Simulation summary

Task: estimate the DFT-HSE06 result for Mg_Al–Zn_Al in aluminium nitride (charge -1, spin 1/2, about Cs symmetry, nucleus: Al with 4 N at 1.85 to 1.91 Å, 2.97 Å from the atom with the most spin).
Answer: aluminum-27 nuclear quadrupole coupling eQV_zz/h -4.22 MHz, electric field gradient asymmetry parameter 0.43, N↑ − N↓ in the atom's Voronoi cell -0.003 electrons, p-orbital spin population in the atom's PAW sphere -0.001 electrons and integrated d spin density inside the atomic PAW sphere -0.001 electrons